DFT results

r2SCAN predicts that BiNbO4 (11-1) [P2/c] has a surface energy of 0.44 J/m^2.

r2SCAN predicts that Hf2BN (111) [Cmcm] has a surface energy of 2.09 J/m^2.

r2SCAN predicts that the (111) surface of Sc3Zr4Ir4Cu3Sn3Sb4 [C2] (remark: may be polar) has a surface energy of 1.71 J/m^2.

r2SCAN predicts that PbSm2ZrO7 (301) [Imma] (remark: may be polar) has a surface energy of 1.23 J/m^2.

r2SCAN gives Zr2Re3Os (0001) [R-3] a surface energy of 2.95 J/m^2.

r2SCAN+rVV10 gives MgCd3S4 (100) [P-43m] a surface energy of 0.77 J/m^2.

r2SCAN+rVV10 predicts that HgCdSeS (10-14) [R3m] has a surface energy of 0.45 J/m^2.

r2SCAN gives the (21-31) surface of La12RuIr6 [R-3] a surface energy of 0.72 J/m^2.

r2SCAN predicts that SrPbIn2Ge8N14 (11-20) [P3] has a surface energy of 1.58 J/m^2.

r2SCAN predicts that Na2NbSi4O11 (100) [I4/m] has a surface energy of 0.90 J/m^2.

r2SCAN predicts that the (001) surface of Ag8PbMg16HgGa6S32 [P-42m] (remark: may be polar) has a surface energy of 0.73 J/m^2.

r2SCAN predicts that Ni2Pb3Bi4 (011) [Pmn21] (no spin) has a surface energy of 0.22 J/m^2.

r2SCAN predicts that the (110) surface of inverse spinel NiFe2O4 [Imma] has a surface energy of 1.45 J/m^2.

r2SCAN+rVV10 gives LaPaC2 (10-14) [R-3m] a surface energy of 1.00 J/m^2.

r2SCAN predicts that Fe7Al (112) [I4/mmm] has a surface energy of 2.44 J/m^2.

r2SCAN predicts that VMo7 (103) [P4/mmm] has a surface energy of 3.38 J/m^2.

r2SCAN gives Hf7Al2C5 (0001) [R-3m] a surface energy of 2.10 J/m^2.

r2SCAN+rVV10 gives the (11-23) surface of Tl2Se3 [R-3m] a surface energy of 0.37 J/m^2.

r2SCAN predicts that the (100) surface of Ca4Mg5V6O24 [I4122] has a surface energy of 1.05 J/m^2.

r2SCAN gives Na10LiAl11O22 (110) [Cm] (remark: may be polar) a surface energy of 1.46 J/m^2.

r2SCAN gives Pt2B (10-13) [P63/mmc] a surface energy of 1.28 J/m^2.

r2SCAN gives Fe12CN2 (11-20) [P312] a surface energy of 2.26 J/m^2.

r2SCAN gives TiAl7 (110) [Fm-3m] a surface energy of 1.11 J/m^2.

r2SCAN predicts that PaV2Si2C (103) [P4/mmm] has a surface energy of 2.28 J/m^2.